First-principles data

1. bare TiN(100) surface, ordered monolayer of the phosphonic acid C2H7O3P (R-PO(OH)2 → RPO3H* + ½ H2, R = ethyl), 3.74 molecules per nm², 1 per cell: BEEF-vdW on rev-vdW-DF2 geometries (remark: not checked against measurements) ΔE_rxn per molecule (vs uncoated surface + gas, negative if favourable) -2.72 eV, work function Φ of the uncoated substrate 3.15 eV
2. the reaction CH3NH* → CH3N* + H* on Cu(111): r2SCAN+rVV10//rev-vdW-DF2 (remark: not checked against measurements) ΔE_rxn (species adsorbed separately) 0.22 eV
3. gaseous RuO2I⁺, cation of: iododioxoruthenium: ωB97M-V//ωB97X-D3(BJ) (remark: a ground state's spin is unsure) spin multiplicity of the ground state 3
4. a Si dangling bond (backed by two O and one Ge) with added H near the interface of SiO2 on Ge(001), 1.1 Å into the amorphous SiO2 from interface 2: r2SCAN (remark: one site in one model; a lower structure may be missing; the same calculation in HSE06 missed its lab check) E_bind (EF at Ge VBM, relative to interstitial H at 7.0 Å depth in Ge, positive = bound) 1.79 eV, energy required to move the bound H to an interstitial site 7.0 Å into the Ge when the Fermi level lies at mid-gap of Ge 2.05 eV, hydrogen binding energy relative to its interstitial position 7.0 Å into the germanium (Fermi energy at the conduction-band minimum of Ge, positive if favourable) 2.16 eV
5. hafnium dioxide [Pca2_1], Al hopping between interstitial positions, path: the lowest for long-range travel along one line, charge +1: r2SCAN (remark: a rival form or path lies close; it may have changed its form; not checked against measurements) activation energy for migration under hydrostatic strain, volume change +1.5% 2.030 eV, Em under [100] uniaxial stress at +1% strain 2.023 eV
6. pristine Mo(110), reaction C5H7O2* + H2O → Hacac + OH* at a full inhibitor layer of acetylacetone (enol) (bound by Hacac → C5H7O2* + ½ H2; 3.3 per nm²), 1.54 nm² cell, gas at 10 Pa: transition-state theory on rev-vdW-DF2//r2SCAN+rVV10 (remark: r2SCAN+rVV10 missed its lab check on layers' densities and losses; a higher saddle may lie on the way; includes a rearrangement of the surface; the loss may only thin the layer; the reference surface relaxed to a lower form; with estimated vibrations) base-10 logarithm of the per-site net rate in s⁻¹ at 150 °C, assuming no competing reactions -10.8, base-10 logarithm of the per-site net rate in s⁻¹ at 250 °C, assuming no competing reactions -7.1, base-10 logarithm of the per-site net rate in s⁻¹ at 350 °C, assuming no competing reactions -4.7, base-10 logarithm of the per-site net rate in s⁻¹ at 450 °C, assuming no competing reactions -3.1
7. the gas-phase protolysis TiI4 + HCl → TiClI3 + HI: transition-state theory with Eckart tunneling on PBE0-D3(BJ)//ωB97X-D3(BJ) (remark: the same calculation in ωB97M-V missed its lab check on rates) base-10 logarithm of the limiting high-pressure rate constant k∞ in cm³ molecule⁻¹ s⁻¹ at 100 °C -18.2, base-10 logarithm of the limiting high-pressure rate constant k∞ in cm³ molecule⁻¹ s⁻¹ at 200 °C -16.9, base-10 logarithm of the limiting high-pressure rate constant k∞ in cm³ molecule⁻¹ s⁻¹ at 300 °C -15.9, base-10 logarithm of the limiting high-pressure rate constant k∞ in cm³ molecule⁻¹ s⁻¹ at 400 °C -15.2
8. IGZO [P2/m], F_i defect, Ga and Zn ordered in rows, charge +2, spin 3/2, about Cs symmetry, nucleus: O with 1 Ga at 1.90 Å and 2 Zn at 1.98 to 2.02 Å, 6.61 Å from the atom with the most spin, mean of 2 alike: r2SCAN on HSE06 geometries nuclear quadrupole coupling constant of ¹⁷O -4.45 MHz, net spin within the atom's Voronoi cell 0.314 electrons
9. centrosymmetric orthorhombic (Pbcn) HfO2 with Al dopants on 6.25% of the metal sites and dopant-compensating vacancies on 1.56% of the O sites, clamped to the polar phase's (111) plane at +3% biaxial strain, in its own lowest orientation, one quasi-random Hf30Al2O63 cell: r2SCAN+rVV10 Q_Bader(Al), mean 2.59 e, Q_Bader(Hf), mean 2.73 e, Q_Bader(O), mean -1.39 e
10. monolayer MoS2, with one top S in 16 missing, etch step CCl4(g) → CCl3 (near the surface, with no covalent bond to it) + Cl (on 3 Mo) (CCl4 breaking its C-Cl bond), 1.40 nm² cell: rev-vdW-DF2//r2SCAN+rVV10 (remark: not checked against measurements) E_ads of the reactant prior to reaction (more negative = stronger binding) -0.38 eV
11. LiRhGa2 [Fm-3m]: r2SCAN + Boltzmann transport with electron-phonon scattering (remark: this method missed its lab check) phonon-limited electrical resistivity at 295 K 16.5 μΩ-cm, carrier mean free path of the electrons at 295 K, as the ρλ product over the electron-phonon resistivity 4.96 nm
12. coherent rutile TiO2/HfO2 multilayer with periodic (100) stacking, 2 and 2 cation planes in turn, stress-free, space group Pc, the ideal rutile cell's axes: PBEsol (remark: the same calculation in r2SCAN+rVV10 missed its lab check; the cell is polar, so this may be a frozen ferroelectric's response; undoped rutile TiO2 comes out much too soft) soft-mode wavenumber along a 177 cm-1, soft-mode frequency ωs in the b direction 180 cm-1, soft-mode frequency along the c axis 160 cm-1, soft-mode dielectric strength normalised to the sum over all polar phonons (E ∥ a) 0.21, proportion of the ionic dielectric response along b arising from the soft phonon 0.38, relative weight of the soft mode in the phonon part of the permittivity (E ∥ c) 0.12
13. Cu atom inserted into amorphous SiOCN containing 11% H, Fermi level at mid-gap: r2SCAN+rVV10 on r2SCAN geometries (remark: not checked against measurements; the glass is a bond-switching model) charge state with the lowest formation energy 0.00 e
14. gas-phase dissociation Ga(MeCp) → Ga + MeCp: CCSD(T)//ωB97X-D3(BJ) (remark: not checked against measurements) bond dissociation energy at 0 K 3.58 eV
15. gaseous GeHMe2Cl, name: chlorodimethylgermane: PBE0-D3(BJ)//ωB97X-D3(BJ) (remark: not checked against measurements; the ion is at best metastable; a dipole-bound anion wouldn't show in this basis) AEA -0.17 eV
16. reaction I2* → 2 I* on N-terminated ε-TaN(10-11): harmonic transition-state theory on r2SCAN+rVV10//rev-vdW-DF2 (remark: the same calculation in rev-vdW-DF2 missed its lab check on barriers; no saddle, as the path falls straight to the products; a reactant or product has no intact minimum) log₁₀(k_−1/s⁻¹), reverse step, per site with θ = 1 for each reacting adsorbate, T = 300 °C -14.4
17. surface-bound CH4 on silicon-terminated tetragonal MoSi2(112): RPBE//rev-vdW-DF2 (remark: the same calculation in rev-vdW-DF2 missed its lab check) adsorption energy (negative values indicate binding) 0.07 eV
18. Ta2B [I4/mcm]: optB88-vdW//rev-vdW-DF2 (remark: not checked against measurements; has imaginary modes) ΔHf(298 K), harmonic approximation -0.506 eV atom⁻¹
19. antipolar orthorhombic (Pbca) HfO2 with V on 3.12% of the cation sites and N on 1.56% of the anion sites, stress-free, one quasi-random Hf31VO63N cell: r2SCAN (remark: not checked against measurements) shortest pseudocubic lattice parameter 4.996 Å, second-longest pseudocubic lattice parameter 5.056 Å, pseudocubic long-axis length 5.222 Å
20. reaction 1/2 [IrCl3]2(g) → Ir(s) + 3/2 Cl2(g): rev-vdW-DF2 (remark: this method missed its lab check, putting depositions too far uphill) electronic energy of reaction 0.67 eV, free energy of reaction, ΔGr, at 200 °C and a partial pressure of 1 bar for each gas 0.05 eV, free energy of reaction, ΔGr, at 300 °C and a partial pressure of 1 bar for each gas -0.07 eV, free energy of reaction, ΔGr, at 400 °C and a partial pressure of 1 bar for each gas -0.19 eV
21. Ti5Si3 [P63/mcm], stoichiometric crystal: r2SCAN + transition-state theory with r2SCAN vibrations (remark: this method missed its lab check on diffusion in compounds; a lower path may exist; uses lower magnetic states in which it wasn't relaxed) local Arrhenius slope −kB ∂ln D/∂(1/T) at 300 °C for net-transport, non-tracer D of whole formula units within the basal plane 6.21 eV, log10[Df.u. (cm² s⁻¹)] for net mass transport, not tracer diffusion, at 100 °C, ⊥ c -81.1, log10[Df.u. (cm² s⁻¹)] for net mass transport, not tracer diffusion, at 300 °C, ⊥ c -51.9, log10[Df.u. (cm² s⁻¹)] for net mass transport, not tracer diffusion, at 400 °C, ⊥ c -43.8, pre-exponential factor of the net-transport (non-tracer) diffusion coefficient of whole formula units in the basal plane 500 cm²/s, diffusional activation volume, net transport of stoichiometric formula units rather than tracer, in-plane (basal) 0.38 atomic volumes
22. gas-phase dissociation RhCp(C2H4) → Rh(C2H4) + Cp: B2GP-PLYP-D3(BJ)//ωB97X-D3(BJ) (remark: not checked against measurements) bond dissociation energy at 0 K 3.49 eV
23. a-Si2N2O (NH2: 1.7 nm⁻², OH: 3.4 nm⁻², NH: 3.4 nm⁻²), reaction O-H* + PCl3 → O-PCl2* + HCl, 1.18 nm² cell, gas at 10 Pa: transition-state theory on optB88-vdW//r2SCAN+rVV10 (remark: r2SCAN+rVV10 missed its lab check on sticking probabilities; its edge-sharing tetrahedra may be unusually reactive; one patch of a glass that a learned potential made; the adsorbed by-product has given its proton to another atom; the slab has a lower form; with estimated vibrations) base-10 logarithm of the per-site net rate in s⁻¹ at 150 °C, assuming no competing reactions -5.6, base-10 logarithm of the per-site net rate in s⁻¹ at 250 °C, assuming no competing reactions -4.8, base-10 logarithm of the per-site net rate in s⁻¹ at 350 °C, assuming no competing reactions -4.2, base-10 logarithm of the per-site net rate in s⁻¹ at 450 °C, assuming no competing reactions -3.7
24. nickel monoaluminide [Pm-3m], freestanding 1.29 nm (100) film, 9 atomic layers, both faces Al-terminated, with 6.1 Cl atoms/nm² adsorbed in an ordered layer on the top face, 300 K, current along [010]: r2SCAN (remark: not checked against measurements) ballistic conductance per width G/W at -0.2 eV relative to the Fermi level 14.7 G₀/nm, ballistic conductance per width G/W at -0.1 eV relative to the Fermi level 13.8 G₀/nm, ballistic conductance per width G/W at +0.1 eV relative to the Fermi level 15.0 G₀/nm, ballistic conductance per width G/W at +0.2 eV relative to the Fermi level 14.3 G₀/nm